Simulation summary

Q: What does r²SCAN give for Sc2CrH6 [Fm-3m, no. 225]?
A: The m*_DOS (electrons) is 1.3 mₑ, the 300 K effective density of conduction-band states N_C is 3.8e+19 per cm³, the energy offset of the second conduction band from the first is 1.17 eV, the hole eff. mass is 5.5 mₑ, the hole DOS effective mass is 16 mₑ and the effective density of states in the valence band at 300 K is 1.6e+21 per cm³.

Task: estimate the r²SCAN result for Ag4ZnF6 [P4/mnc, no. 128].
Answer: m*_DOS (electrons) 0.46 mₑ, 300 K effective density of conduction-band states N_C 7.8e+18 per cm³, energy offset of the second conduction band from the first 3.08 eV, hole eff. mass 6.2 mₑ, hole DOS effective mass 8.3 mₑ and effective density of states in the valence band at 300 K 6e+20 per cm³

Q: What does r²SCAN give for GaAl3N4 [Pm, no. 6]?
A: The m*_DOS (electrons) is 0.29 mₑ, the 300 K effective density of conduction-band states N_C is 3.9e+18 per cm³, the energy offset of the second conduction band from the first is 1.95 eV, the hole eff. mass is 1.8 mₑ, the hole DOS effective mass is 3.1 mₑ and the effective density of states in the valence band at 300 K is 1.4e+20 per cm³.

Q: What does r²SCAN give for Eu2ScSbO6 [Fm-3m]?
A: The m*_DOS (electrons) is 1.1 mₑ, the 300 K effective density of conduction-band states N_C is 2.8e+19 per cm³, the energy separation to the next conduction band of the same spin is 0.31 eV, the energy of the opposite-spin conduction band minimum above the CBM is 0.01 eV, the hole eff. mass is 28 mₑ and the hole DOS effective mass is 36 mₑ.